- tin oxide SnO, two-dimensional crystal: PET-OMAD-S (machine-learned potential) (remark: without LO-TO splitting) maximum zone-center phonon frequency (no LO-TO splitting) 468 1/cm
- yttrium indium nitride YInN2 (No. 129), (001) in-plane biaxial strain of +0.75%: PBE (remark: without LO-TO splitting) maximum zone-center phonon frequency (no LO-TO splitting) 590 1/cm
- indium gallium aluminum phosphide In2GaAl2P5 (No. 160), uniaxial strain ∥ [1-100]: +3.6%: r²SCAN (remark: without LO-TO splitting) maximum zone-center phonon frequency (no LO-TO splitting) 456 1/cm
- SnCSi6 (R3m): PBE (remark: without LO-TO splitting) maximum zone-center phonon frequency (no LO-TO splitting) 544 1/cm
- SnHfO4 (Cmmm): PBE (remark: doubtful; without LO-TO splitting) maximum zone-center phonon frequency (no LO-TO splitting) 741 1/cm
- InGaPAs (P3m1), -3% uniaxial strain along [0001]: PBE (remark: without LO-TO splitting) maximum zone-center phonon frequency (no LO-TO splitting) 339 1/cm
- scandium gallium antimonide ScGaSb2 (No. 166): PET-MAD-S 1.6 (machine-learned potential) (remark: without LO-TO splitting) maximum zone-center phonon frequency (no LO-TO splitting) 205 1/cm
- MoSeTe (P-6m2), +2% biaxial strain in the (0001) plane: rev-vdW-DF2 (remark: without LO-TO splitting) maximum zone-center phonon frequency (no LO-TO splitting) 322 1/cm